First-principles data

formula; system; functional; remark; base-10 logarithm of the per-bond Eyring rate in s⁻¹ at 80 °C and an etchant concentration of 1 mol L⁻¹
F⁻-induced Si–N bond scission in SiF3-NHSiF3 (a cluster representing silicon nitride) in water; associative pathway, 3 additional explicit waters, etchant concentration 1 mol/L; ωB97M-V/C-PCM//B3LYP-D4; "this method missed its lab check; the change with temperature is unreliable; ωB97M-V's Si-N barriers are far below those from measured etch rates"; 3.9
aqueous Ge-O scission with HF2⁻ as the etching species (Ge(SiH3)3-OH cluster for SiGe); associative pathway, 3 additional explicit waters, etchant concentration 1 mol/L; ωB97M-V/C-PCM//B3LYP-D4; "this method missed its lab check; the change with temperature is unreliable"; 3.6